| compound | space group | system | theory | remark | result |
|---|---|---|---|---|---|
| single F atom adsorbed on W(110) | - | - | GGA-PBEsol | not checked against measurements | adsorption energy from the free atom (negative if bound) -5.246 eV |
| anatase titanium dioxide | I41/amd, No. 141 | Sb substitutional on Ti (Sb(Ti)), in the q = +1 charge state | r²SCAN | - | Bader charge of O (mean over 6 atoms 2.0 Å from the defect's centre) -1.22 e; Bader charge of Ti (mean over 4 atoms 3.1 Å from the defect's centre) 2.33 e; Bader charge of Ti (mean over 4 atoms 3.8 Å from the defect's centre) 2.33 e; Bader charge of O (one atom 3.9 Å from the defect's centre) -1.16 e; Bader charge of O (mean over 2 atoms 4.8 Å from the defect's centre) -1.16 e |
| Sb2Te3 (antimony telluride) | R-3m, No. 166 | (0001) face, tetradymite structure, 20.7 Å slab, relaxed in the 1×1 cell, cut between atomic planes 2.98 Å apart, with Te outermost on both sides, for the outermost Te atom | r²SCAN+rVV10 | - | outward displacement from the bulk site 0.00 Å; lateral displacement from the bulk site 0.00 Å; Bader charge -0.36 e; shortest Te-Sb distance 2.998 Å |
| gas-phase reaction SnMe3(OiPr) → SnMe3(OH) + propene | - | - | transition-state theory on CCSD(T)//PBE0-D3(BJ) | not checked against measurements | log10 of the high-pressure rate constant in s⁻¹ (200 °C) -15.0; log10 of the high-pressure rate constant in s⁻¹ (300 °C) -9.9; log10 of the high-pressure rate constant in s⁻¹ (400 °C) -6.4 |
| Ru(0001) with a terrace F coverage of 4.0 nm⁻² | - | etch step *RuO2F + *F → RuO2F2(g) (the Ru is an adatom, and takes F from the terrace), periodic surface cell, 1.01 nm² in area | rev-vdW-DF2//r²SCAN+rVV10 | not checked against measurements | reaction energy (to the separated products) 4.98 eV |
| amorphous InZnO_x (In/Zn = 1/2) | - | Zn atom (neighbours O at 1.93, 1.97 and 1.99 Å; nearest metal Zn at 2.85 Å; 1.74 Å from the defect) with the most spin in its sphere at an O vacancy (charge +1; the missing O was bonded to 2 In and 1 Zn; nearest metals Zn at 1.7 Å, In at 2.1 Å, In at 2.1 Å, Zn at 2.9 Å and Zn at 3.2 Å) | LAK on r²SCAN geometries | not checked against measurements; a learned potential made the glass; the isotropic part lacks core polarization; this form is never the stable one in HSE06 | isotropic ⁶⁷Zn hyperfine coupling 159 MHz; principal ⁶⁷Zn hyperfine value (smallest in size) 150 MHz; principal ⁶⁷Zn hyperfine value (middle in size) 151 MHz; principal ⁶⁷Zn hyperfine value (largest in size) 176 MHz |
| alpha-alumina | - | C substitutional on Al next to an Al vacancy (C(Al)–V(Al)), charge +1, spin 3/2, about C1 symmetry, nucleus: O with 3 Al at 1.87 to 1.98 Å, with the most spin | PBEsol on HSE06 geometries | a state with opposed spins is lower; the ground state is unsure | isotropic ¹⁷O hyperfine coupling a -8.60 MHz; axial ¹⁷O hyperfine coupling b (A∥ = a + 2b) -28.9 MHz; quadrupole coupling eQVzz/h of ¹⁷O -7.90 MHz; net spin on the atom (in its Voronoi cell) 0.571 electrons |
| amorphous InZnO_x (In/Zn = 1/3) | - | O atom (neighbours Zn at 1.86 Å (which has 4 O), Zn at 1.90 Å (4 O), Zn at 1.92 Å (4 O); 3.65 Å from the defect) at interstitial H (charge -1; as H on metal; nearest metals Zn at 1.7 Å, Zn at 1.7 Å, Zn at 2.5 Å, Zn at 2.7 Å and Zn at 2.8 Å) | r²SCAN ΔSCF | not checked against measurements; a learned potential made the glass; usually not the lowest form at this charge; without the cell's charged background, about 0.2 eV higher per unit of positive charge | core-level O 1s binding-energy shift (relative to its element's mean in the defect-free film) -0.89 eV |
| bare RuAl(110) | - | surface Ru atom (bonded to 6 Al and 4 Ru, and to N of the adsorbate; 0.3 Å above the adsorbate-free surface's top heavy atom; one of 2 alike) beside intact adsorbed Ta(NMe2)5, coverage 1.00 per nm² | r²SCAN ΔSCF on r²SCAN+rVV10 geometries | its lab check passed, but had no case like this; its calibration, in a metal, may not carry over; at best metastable, as a reacted form is lower | core-level Ru 3d5/2 binding energy (from the Fermi level, calibrated to one measured line) 279.02 eV |
| amorphous 1:1:4 indium-gallium-zinc oxide | - | O atom (bonded to 1 In and 3 Zn at 1.99 to 2.15 Å), defect-free, melt-quenched sample 1 | LAK on r²SCAN geometries | such values missed their lab check; a learned potential made the glass; the sign means little, as η is near 1 | quadrupole coupling C_Q of ¹⁷O -1.75 MHz |
| Pt-Al compound PtAl | P213, No. 198 | free-standing (111) nanofilm (thickness 1.13 nm), asymmetric slab of 16 atomic layers, Pt-terminated top surface cut 0.87 Å above the next Al layer, T = 300 K, transport along [10-1] | PBEsol + non-self-consistent spin-orbit coupling on rescaled r²SCAN geometries | not checked against measurements | ballistic conductance per width 2.91 G₀/nm; ballistic conductance per cross-sectional area 0.200 ×10¹⁵ S/m²; ratio to the bulk's ballistic conductance per area 1.00; ratio to the bulk's conductivity (at the same constant relaxation time) 0.570 |
| NiSi (nickel monosilicide) | Pnma, No. 62 | Zr substitutional on Si (Zr(Si)) | LAK + defect scattering theory | not checked against measurements | residual resistivity in the dilute limit (averaged over directions) 22.3 μΩ cm per at.% |
| gaseous IrF | - | name: iridium monofluoride | ωB97M-V//ωB97X-D3(BJ) | - | Ir 6s share of the extra electron's orbital in the relaxed anion 55 %; Ir 5d share of the extra electron's orbital in the relaxed anion 16 %; F 2p share of the extra electron's orbital in the relaxed anion 12 %; share of the extra electron's orbital in the relaxed anion that lies outside the free atoms' occupied shells 15 %; root-mean-square radius of the extra electron's orbital in the relaxed anion 1.8 Å |
| Mo-site S at the commensurate MoSi2(110)/TaN(0001) heterointerface, with tetragonal MoSi2 and Ta-terminated TaN of WC type | - | one solute per 0.71 nm² of interface, lattice-matched at 4:9 surface cells with a 0.1° twist, mismatch strain of 2.8% and 2.5% taken up by TaN | GGA-PBEsol | the same calculation in r2SCAN missed its lab check; an idealized interface, with no sites tried inside the TaN; the conductor would break within itself first | Rice-Wang change in the work of separation per solute atom (negative if embrittling) (solute on the TaN fracture surface) -4.47 eV |
| a-C:H with a hydrogen content of 36 at.% (simulation cell C96H54) | - | one Cl2 molecule, site of lowest insertion energy in one supercell, nearest atom of the unperturbed glass 1.14 Å from its center, tightest contact Cl–H 2.44 Å, thermal motion neglected | r²SCAN+rVV10 | the glass is a bond-switching model; for the intact gas, which may also react with the glass | harmonic wavenumber of the guest with the glass held still (highest mode) 420 cm-1; harmonic wavenumber of the guest with the glass held still (2nd highest mode) 280 cm-1; harmonic wavenumber of the guest with the glass held still (3rd highest mode) 210 cm-1; harmonic wavenumber of the guest with the glass held still (4th highest mode) 170 cm-1; harmonic wavenumber of the guest with the glass held still (5th highest mode) 130 cm-1; harmonic wavenumber of the guest with the glass held still (6th highest mode) 100 cm-1 |
| the gas-phase dissociative electron attachment e⁻ + CF3CH2CF3 → CF3CH2CF2⁻ + F | - | parent molecule: 1,1,1,3,3,3-hexafluoropropane | r²SCAN-D4//ωB97X-D3(BJ) | not checked against measurements | thermochemical threshold energy at 0 K 4.10 eV |
| Si(100)-(2×1) surface with all dimers doubly occupied by Cl (one per dimer atom) | - | one impact of a neutral 50 eV Ar atom, incident at 75° from the normal, on a line that passes 0.97 Å from Cl 1.9 Å above the top and 0.70 Å from Cl 1.9 Å above the top, slab at 0 K, depths below the host's highest atom, negative above it | r²SCAN molecular dynamics | one trajectory, not a mean | distance from the projectile to its nearest atom (at 118.4 fs) 4.08 Å |
| gaseous Ni(NH3) | - | name: amminenickel | PBE0-D3(BJ)//ωB97X-D3(BJ) | not checked against measurements; an electronic state is unsure | anion vertical detachment energy (the anion is in loosely held pieces) 1.23 eV |
| Al at the Σ5 (310)[001] symmetric tilt grain boundary in fcc Rh | - | sitting substitutionally on Rh positions, solute excess counted as 4.38 solute atoms per nm² | r²SCAN | - | shortest Al-Rh distance 2.39 Å; Bader charge of the Al solute 2.10 e; expansion normal to the boundary, relative to the clean one -0.08 Å |
| InGaZnO4 (amorphous, quench rate = 270 K/ps) | - | In atom (neighbours O at 2.06, 2.07, 2.09, 2.18 and 2.46 Å; nearest metal In at 3.15 Å; 2.09 Å from the defect) at an O vacancy (charge +1; the missing O was bonded to 2 In and 1 Ga; nearest metals In at 2.0 Å, In at 2.1 Å, Ga at 2.3 Å, Ga at 3.5 Å and In at 3.8 Å) | r²SCAN | a learned potential made the glass; this form is never the stable one in HSE06 | net s spin on the atom (in its PAW sphere) 0.008 electrons; net p spin on the atom (in its PAW sphere) 0.006 electrons; net d spin on the atom (in its PAW sphere) 0.003 electrons |
| HfZrO4 | Pc | F on O's site next to interstitial H, polar orthorhombic phase, Hf and Zr in alternate (001) planes, charge 0, at a 3-fold site of O, C1 symmetry, local vibrational mode: the highest of 3 | RPBE at r²SCAN's lattice | - | harmonic wavenumber (96-site cell, one k-point) 1559 cm-1 |
| gaseous Ru(C2Me2)(CO)4⁻ | - | doublet, in loosely held pieces, anion of: (2-butyne)tetracarbonylruthenium | ωB97X-D3(BJ) | - | Hirshfeld charge on the Ru atom 0.07 e; Hirshfeld spin population on the Ru atom 0.34 |
| niobium phosphide Nb7P4 | C2/m, No. 12 | r²SCAN geometry, b < c < a setting | HSE06 + Boltzmann transport with a constant mean free path | the same calculation in r2SCAN missed its lab check | ordinary weak-field Hall coefficient at 295 K (negative if electron-like) (averaged over directions) -2.93 ×10⁻¹⁰ m³/C |
| the gas-phase dissociation HfHF2⁺ → HfF2⁺ + H | - | - | ωB97M-V//ωB97X-D3(BJ) | not checked against measurements | dissociation energy at 0 K 3.01 eV |
| amorphous In-Zn oxide (In:Zn = 2:1) | - | In atom (neighbours O at 2.07, 2.18, 2.18, 2.20 and 2.57 Å; H at 1.92 Å; nearest metal In at 3.20 Å; 1.92 Å from the defect) at an O vacancy holding two H (charge +1; as two H on metals; the missing O was bonded to 2 In and 2 Zn; nearest metals Zn at 2.1 Å, In at 2.3 Å, In at 2.5 Å, In at 3.0 Å and Zn at 3.3 Å) | HSE06 on r²SCAN geometries | a learned potential made the glass; the structure isn't a minimum in HSE06; this form is never the stable one in HSE06 | net s spin on the atom (in its PAW sphere) -0.005 electrons; net p spin on the atom (in its PAW sphere) 0.003 electrons; net d spin on the atom (in its PAW sphere) 0.010 electrons |
| monoclinic (P21/c) Hf0.5Zr0.5O2 with Y on 12.5% of the cation sites, Ge on 6.25% of the cation sites and compensating vacancies on 3.12% of the O sites | - | stress-free, one quasi-random Hf13Zr13Y4Ge2O62 cell | r²SCAN+rVV10 | - | effective coordination number of Ge 5.3; mean bond length of Ge 1.893 Å; effective coordination number of O 3.2; mean bond length of O 2.114 Å |
| reaction of the silicon oxynitride model cluster Si(OSiH3)(NH2)2-NHSiH3 with aqueous F⁻ to break the Si–N bond | - | associative attack at 1 molar etchant, with 3 more water molecules included explicitly | r²SCAN-D4/SMD//B3LYP-D4 | this method missed its lab check; in ωB97M-V/SMD it lies below a neighboring minimum, so is no barrier from that side | Gibbs energy of the second transition state relative to the separated reactants (H transfer, 25 °C) 51.3 kJ/mol |
| 4H-SiC(0001), with one H on each top Si atom, after adsorbing 6.1 H per nm² | - | periodic surface cell, 0.98 nm² in area | HSE06//r²SCAN+rVV10 | a rebuilt layer, which a real surface needn't reach; on the hexagonally stacked one of this polytype's two terraces; r2SCAN+rVV10 missed its lab check on level shifts | shift of the vacuum level from the unmodified surface (against the potential deep in the slab) -0.24 eV |
| gaseous WI3 | - | name: tungsten triiodide | ωB97M-V//ωB97X-D3(BJ) | not checked against measurements; probably a little low, as the bonds to iodine come out too short | vertical electron affinity 2.07 eV; anion vertical detachment energy 2.80 eV |
| clean Pt(111) | - | one impact of a neutral 14.3 eV Xe atom, incidence angle 45° from the surface normal, impact parameters 1.72 and 1.99 Å to two top-layer Pt atoms, slab at 0 K, depth measured from the topmost host atom, positive inward | r²SCAN molecular dynamics | one trajectory, not a mean | distance from the projectile to its nearest atom (at 1.3 fs) 4.44 Å; distance from the projectile to its nearest atom (at 16.5 fs) 4.08 Å; distance from the projectile to its nearest atom (at 30.6 fs) 3.57 Å; distance from the projectile to its nearest atom (at 44.8 fs) 3.02 Å; distance from the projectile to its nearest atom (at 59 fs) 2.51 Å; distance from the projectile to its nearest atom (at 73.9 fs) 2.15 Å |
| wurtzite gallium nitride | P63mc, No. 186 | P substitutional on N (P(N)), charge +1, spin 1/2, about C1 symmetry, nucleus: P with 4 Ga at 2.23 to 2.29 Å, part of the defect and with the most spin | HSE | the isotropic part lacks core polarization | isotropic ³¹P hyperfine coupling a 28.4 MHz; axial ³¹P hyperfine coupling b (A∥ = a + 2b) 149 MHz |
| a-Si3N4 slab terminated by NH2 (4.3 nm⁻²) and NH (4.3 nm⁻²) | - | reaction [C5HF6O2]* + HfCp(NMe2)3 → NMe2* + [C5HF6O2]Hf(C5H5)(NMe2)2 (HfCp(NMe2)3 = (cyclopentadienyl)tris(dimethylamido)hafnium) at a full inhibitor layer of hexafluoroacetylacetone (enol) (bound by Hhfac + NH2* → C5HO2F6* + NH3; 1.7 per nm²), 1.16 nm² of surface per supercell | optB88-vdW//r²SCAN+rVV10 | not checked against measurements; its edge-sharing tetrahedra may be unusually reactive; one patch of a glass that a learned potential made; the slab has a lower form | reaction energy (from the separated reactants to the adsorbed products) -1.05 eV; reaction energy (from the separated reactants to the separated products) -0.58 eV |